Crystal  Symmetry  System  Theory  Remark  Result
ordered In0.25Al0.75As0.25P0.75  Amm2  -  PET-MAD-S 1.6 (machine-learned potential)  -  mean phonon thermal conductivity κph at a temperature of 300 K 29.27 W/mK; directionally averaged lattice thermal conductivity at 300 K without isotope scattering 29.32 W/mK
Mg1 Pb3 Se4  R-3m  -  HSE  -  calculated band gap Eg 0.67 eV
Co4 Rh1 V1  F-43m  -  r²SCAN+rVV10  doubtful  net spin moment 0.99 μ_B/atom
Hg1 Na2 S3 Se1 Si1  Cm  -  r²SCAN  -  formation energy per atom -0.89 eV/atom
As1 Ba2 In2 P3 Sr1  Cm  -  r²SCAN50+SOC  -  average volume per atom 28.4 A^3/atom
Au1 La1 Pt1 Zn1  R3m  keeping the MgLaPtAu lattice  r²SCAN  -  ρ0λ within the basal plane 12.60 10⁻¹⁶ Ω m²; ρλ product along [001] 24.22 10⁻¹⁶ Ω m²
VPd  Pmma  +1.5% uniaxial strain along [100]  MEAM (force field)  -  strain energy 2.162 meV/atom; uniaxial stress (+ tensile, − compressive) 3.210 GPa
Ag2 B1 Ga1 O4  I-4  (001)-plane biaxial strain: -0.75%  r²SCAN  -  lowest zone-centre optic mode frequency (negative when imaginary) 63.53 cm^-1
Ni2 Sc1 Zr1  Fm-3m  -  GGA-PBEsol  -  formation energy per atom -0.44 eV/atom
Al1 P1 S2 Se1 Te1  P1  1/1 superlattice  PET-OMAD-S (machine-learned potential)  -  formation energy per atom -0.36 eV/atom
Ag4 Cu1 Pt1  C2/m  -  GGA-PBEsol  -  ΘD (elastic) 240.5 K
F6 Tl1 V1  R-3m  -  rVV10  -  elastic tensor component C13 9.84 GPa; elastic tensor component C33 48.65 GPa; elastic tensor component C44 3.86 GPa; Poisson's ratio νH in the Hill approximation 0.337; polycrystalline longitudinal elastic wave velocity vl 2.761 km/s; vt (polycrystal) 1.368 km/s
C3 I1 N1  P2_1/m  at a pressure of 6 GPa  LDA+SOC  -  average volume per atom 14.8 A^3/atom
hexagonal Co3N  -  (11-20)-plane biaxial strain: -0.75%  AM05  -  net spin moment 0.61 μ_B/atom
YZr2NbO8  I-4  on the lattice of LaZr2NbO8  GW (G0W0 from r²SCAN)  -  calculated band gap Eg 5.13 eV
Mg6 O8 Pb1  Fm-3m  -  MACE-MPA-0 (machine-learned potential)  -  average volume per atom 11.1 A^3/atom